- SrAuSi3 (I4mm), (001) surface, ending in Sr over Si and, on the other side, ending in Au over 2 Si: DFT (r2SCAN) mean surface excess energy per unit area 1.12 J m⁻², azimuthally averaged mean surface stress (tensile > 0) -0.3 N/m
- Al₇CoBi₄O₁₈ (P2), (1 0 0) surface, Bi termination above AlO₄ and, on the other side, Bi termination above AlO₂: r2SCAN+U mean surface excess energy per unit area 1.20 J m⁻², occupied surface-state energy relative to the VBM 0.78 eV, azimuthally averaged mean surface stress (tensile > 0) 0.3 N/m
- Sn₃Ru₂ (P-4c2), (1 0 0) surface, Sn termination above 2 Ru and, on the other side, Sn termination above Sn and 2 Ru: DFT (r2SCAN) mean surface excess energy per unit area 1.74 J m⁻², azimuthally averaged mean surface stress (tensile > 0) 2.5 N/m
- Sc2VIr5B2 (P4/mbm), (100) surface, ending in Sc over Ir and, on the other side, ending in B over Ir: DFT (r2SCAN) mean surface excess energy per unit area 2.58 J m⁻², azimuthally averaged mean surface stress (tensile > 0) 3.1 N/m
- AuNi₂Y₂ (Cmmm), (0 1 0) surface, Au termination above Y and, on the other side, Y termination above Ni: DFT (r2SCAN) mean surface excess energy per unit area 1.22 J m⁻², azimuthally averaged mean surface stress (tensile > 0) 0.2 N/m
- CuY₂Ge₆ (Amm2), (1 0 0) surface, CuGe₄ termination above Y₂Ge₂ and, on the other side, Y₂Ge₂ termination above CuGe₄: DFT (r2SCAN) mean surface excess energy per unit area 1.15 J m⁻², azimuthally averaged mean surface stress (tensile > 0) 0.8 N/m
- InSr₅Ge₂ (I4/mcm), (1 1 2) surface, 2 Sr termination above Sr and, on the other side, Sr termination above 2 Sr: DFT (r2SCAN) mean surface excess energy per unit area 0.61 J m⁻², azimuthally averaged mean surface stress (tensile > 0) 0.6 N/m
- Ta3Te4 (C2/m), (001) surface, ending in Ta over Te and, on the other side, ending in Te over Ta: DFT (r2SCAN) mean surface excess energy per unit area 0.87 J m⁻², azimuthally averaged mean surface stress (tensile > 0) -0.5 N/m
- FeInAs₂O₈ (I-4m2), (1 0 1) surface, In termination above 2 O and, on the other side, Fe termination above 2 O: r2SCAN+U mean surface excess energy per unit area 0.73 J m⁻², occupied surface-state energy relative to the VBM 1.28 eV, azimuthally averaged mean surface stress (tensile > 0) 1.4 N/m
- anti-Th3P4-type Bi₃La₄, (1 0 0) surface, a half layer of La termination above Bi and, on the other side, a half layer of La termination above 2 Bi: r2SCAN+rVV10 mean surface excess energy per unit area 0.90 J m⁻², azimuthally averaged mean surface stress (tensile > 0) 0.1 N/m
- La₄As₃O₄ (Amm2), (1 0 0) surface, LaO termination above As and, on the other side, As termination above LaO: DFT (r2SCAN) mean surface excess energy per unit area 0.78 J m⁻², azimuthally averaged mean surface stress (tensile > 0) 0.5 N/m
- OsBa₂LiO₆ (Fm-3m), (1 0 0) surface, O termination above 2 Ba and, on the other side, LiOsO₄ termination above O: DFT (r2SCAN) mean surface excess energy per unit area 1.06 J m⁻², azimuthally averaged mean surface stress (tensile > 0) 0.6 N/m
- Ca4Fe9O17 (C2), (110) surface, ending in 2 O over 2 Fe and, on the other side, ending in O over Ca, FeO, Ca, O and O: DFT (r2SCAN) mean surface excess energy per unit area 1.20 J m⁻², azimuthally averaged mean surface stress (tensile > 0) 0.9 N/m
- CrFeMgO₄ (Imma), (1 1 0) surface, a half layer of Mg termination above 2 O: r2SCAN+U mean surface excess energy per unit area 1.39 J m⁻², occupied surface-state energy relative to the VBM 0.19 eV, azimuthally averaged mean surface stress (tensile > 0) 1.7 N/m
- ZrPd5 (Cmmm), (001) surface, ending in 3 Pd over ZrPd2 and, on the other side, ending in ZrPd2 over 3 Pd: DFT (r2SCAN) mean surface excess energy per unit area 1.86 J m⁻², azimuthally averaged mean surface stress (tensile > 0) 2.0 N/m
- In₂PdLa (Cmcm), (0 0 1) surface, In termination above In and, on the other side, LaPd termination above In: DFT (r2SCAN) mean surface excess energy per unit area 1.12 J m⁻², azimuthally averaged mean surface stress (tensile > 0) 0.7 N/m